DD-PBE0 gives self-trapped holes (a peroxide at charge +2) in amorphous In-Ga oxide (In:Ga = 2:1) (on atoms within a few Å of an O site at the top of the valence band, originally bonded to In at 2.06 Å, In at 2.10 Å, In at 2.28 Å, Fermi level at the conduction band minimum, against the perfect film) (remark: a learned potential made the glass; not checked against measurements, and a related check on crystals missed; one site in one model) an E$_{form}$, charge state +2 of 3.33 eV.
optB88-vdW//rev-vdW-DF2 gives CH2 adsorbed on Si-terminated CoSi2(111) precovered with 16.1 Si per nm² (1.12 nm² cell) (remark: the same calculation in rev-vdW-DF2 missed its lab check on clean surfaces) a formation energy (reference species: CH$_4$(g), H$_2$(g)) of 1.40 eV and a change in adsorption energy relative to the clean surface (positive = weaker binding) of 0.59 eV.